[DFT-r2SCAN] CuPtTi (space group P-6m2): density of states within about 0.2 eV of the Fermi level = 0.932 states/eV per atom, mean Fermi velocity = 4.189 10⁵ m/s, Drude plasma energy (mean over directions) = 6.024 eV, Drude plasma energy (in the basal plane) = 5.436 eV, Drude plasma energy (along c) = 7.055 eV, resistivity times mean free path, ρλ (mean over directions) = 6.510 10⁻¹⁶ Ω m²
[DFT-r2SCAN] Hg6MgSe6Te (space group R3m) (remark: without LO-TO splitting): highest zone-center phonon = 302 cm-1
[DFT-HSE06] Mo2W3C5 (space group Amm2): density of states within about 0.2 eV of the Fermi level = 0.120 states/eV per atom
[r2SCAN+SOC] Au6TeSe6 (space group R-3m): density of states within about 0.4 eV of the Fermi level = 0.427 states/eV per atom
[SOGGA] TlNaO2 (space group R3m): volume = 13.8 Å³/atom
[LMBJ] In2SiGeO7 (space group P21) (remark: doubtful): hole mass (harmonic mean over directions) = 3.140 m_e
[DFT-HSE06] NbRuMo4 (space group Cmmm): volume = 15.4 Å³/atom
[DFT-PBEsol] Mg2CdZn3O6 (space group P3m1): electron effective mass = 0.24 m_e
[r2SCAN-L] Al2InAs3 (space group P3m1): volume = 24.7 Å³/atom
[DFT-r2SCAN] BiScBa2O6 (space group R-3) (remark: doubtful): volume = 14.7 Å³/atom
[PET-OMat-S+D3(BJ) (machine-learned potential)] ordered GaTe0.5S0.5 (space group P-3m1): lowest optical phonon at the zone centre (negative if imaginary) = 20.93 cm⁻¹
[DFT-PBEsol] Cr2V (space group I4/mmm): elastic constant C13 = 148.4 GPa, elastic constant C33 = 466.9 GPa, elastic constant C44 = 87.86 GPa, Poisson's ratio (Hill average) = 0.309, longitudinal speed of sound in a polycrystal = 7.427 km/s, transverse speed of sound in a polycrystal = 3.904 km/s